DFT results

monoclinic vanadium tin sulfide VSnS4 (space group P2/c, no. 13), freestanding sheet, 1 layer; rVV10; mean nearest-neighbour distance 2.408 Å; out-of-plane distance between the outermost atoms 2.914 Å; unit-cell parameter a 6.070 Å; lattice parameter b 7.259 Å
orthorhombic IrNi2CuAl4 intermetallic (space group Pmm2, no. 25), Au replacing Ni (site 2 of 4), 25% Au; DFT-HSE06; average DOS within approximately ±0.4 eV of the Fermi level 0.219 states/eV per atom
orthorhombic cesium lithium hafnium selenide Cs2Li2HfSe4 (space group C222, no. 21), neutral Li on the Hf site, 36-atom cell; DFT-r2SCAN; total spin moment m_s of the cell 3 Bohr magnetons; largest local magnetic moment (spin contribution) 0.497 Bohr magnetons
monoclinic Au3In2Bi2 intermetallic (space group C2/m, no. 12), (110) slab, 12.2 Å film; DFT-r2SCAN; average DOS within approximately ±0.2 eV of the Fermi level 0.387 states/eV per atom
hexagonal hafnium titanium gallium antimonide Hf3Ti7Ga3Sb3 (space group P-62m, no. 189), neutral Ga on the Sb site, 32-atom cell; DFT-r2SCAN; average DOS within approximately ±0.4 eV of the Fermi level 0.679 states/eV per atom
tetragonal plutonium osmium silicide PuOs2Si2(100) (space group I4/mmm, no. 139), 4.1 Å film; DFT-r2SCAN (remark: doubtful); average DOS within approximately ±0.2 eV of the Fermi level 0.897 states/eV per atom; spin polarisation near the Fermi level 31.94 %; largest local magnetic moment (spin contribution) 5.019 Bohr magnetons
orthorhombic sodium zinc iron fluoride Na2ZnFeF6 (space group Amm2, no. 38); DFT-HSE06; net magnetization 0.40 μ_B/atom
Ga5N4P (space group R3m), neutral Ga vacancy (site 2 of 5), 30-atom cell, from the pure elements; PET-MAD-S 1.6 (machine-learned potential); formation energy 6.91 eV
trigonal GeBiTe3 (space group P-31m, no. 162); rVV10; lowest q = 0 optical phonon frequency ν_opt (minus sign if imaginary) 18.24 cm⁻¹
orthorhombic zirconium nitride Zr4N(110) (space group Cmce, no. 64), 8.4 Å film; DFT-PBEsol; average DOS within approximately ±0.2 eV of the Fermi level 1.131 states/eV per atom
monoclinic SnTeS4 (space group C2/m, no. 12), freestanding sheet, 3 layers; r2SCAN+D3(BJ)-ATM+SOC; VBM depth below vacuum 5.97 eV
rhombohedral lead cadmium tin selenide Pb2Cd2SnSe5(11-20) (space group R-3m, no. 166), 4.2 Å film; DFT-r2SCAN; calculated direct gap E_g,dir 1.768 eV
monoclinic scandium bismuth oxide ScBi3O6(010) (space group P21/c, no. 14), 9.2 Å film; DFT (LDA) (remark: doubtful: it includes the strain energy of another functional's geometry); γ_surf 0.65 J/m^2
monoclinic WMoS2Te2 (space group P21/m, no. 11), Sb replacing Mo, 1 in 4; DFT (LDA); average DOS within approximately ±0.4 eV of the Fermi level 0.401 states/eV per atom
monoclinic Ag6ZnGa5 intermetallic (space group C2/m, no. 12); GAM (remark: doubtful: it includes the strain energy of another functional's geometry); formation energy per atom -0.08 eV atom⁻¹
triclinic NbMoS2Se2 (space group P-1, no. 2); optB88-vdW; average DOS within approximately ±0.4 eV of the Fermi level 0.565 states/eV per atom